Compound & System & Theory & Remark & Ionization energy [eV] \\
\hline
chromium(III) bromide & sheet & GGA-PBE & - & 6.15 \\
tungsten telluride & sheet & PBE0@PBE & - & 5.17 \\
GeSb2STe3 & sheet, uniaxially strained in-plane by +3%, normal to a shortest lattice vector & GGA-PBE & doubtful & 5.00 \\
LiGaSSe & sheet & BLYP & doubtful & 5.52 \\
Pd2TeSeS2 & sheet & PBE0@PBE & doubtful & 6.29 \\
bismuth trisulfide & sheet & PBE+D3(BJ) & - & 6.43 \\
molybdenum(IV) telluride & sheet, in-plane εxx = εyy = -1.2% & DFT-LDA & - & 5.10 \\
WMoSe4 & sheet & HSE & - & 5.64 \\